First-principles data

- LiFeO2 [I41/amd], spins 90° spiral: GGA-PBEsol theoretical band gap 0.00 eV
- Hf₅SSe₄Te₅ [P3m1], using the Pt₅SSe₄Te₅ cell parameters: HSE06 theoretical band gap 0.00 eV
- SnGe₄S₃Te₂ [R3m], (0001)-plane biaxial strain: +1.6%: TPSS theoretical band gap 0.55 eV
- Pd2AlPb [P21/c]: r²SCAN theoretical band gap 0.00 eV
- GaYSc₅N₇ [R3m]: TASK theoretical band gap 1.04 eV
- C2H6Br5SeTa [Cmc21], +1.6% biaxial strain in the (100) plane: r2SCAN+D3(BJ) theoretical band gap 2.29 eV
- TaLaN₂O [Fmmm], -3% [100] uniaxial strain: r²SCAN theoretical band gap 1.05 eV [experimental value: unstrained TaLaN2O (phase not stated): optical gap 2.0 eV (powder, diffuse reflectance onset)]
- Ta3Ru3Pd2 [Pmmm], -2.25% biaxial strain in the (100) plane: r²SCAN theoretical band gap 0.00 eV
- Y₆C₂N [C2/m], (010)-plane biaxial strain: +3%: LDA theoretical band gap 0.00 eV
- GeCO₄ [I4̄]: vdW-DF-cx theoretical band gap 4.17 eV
- Cd₂SiGeP₃Sb [P1], using the Cd₂SiGeP₃As cell parameters: SCAN theoretical band gap 0.98 eV
- ReMoS₄ [P2₁/m], at a pressure of 4 GPa: r2SCAN+D3(BJ) theoretical band gap 0.00 eV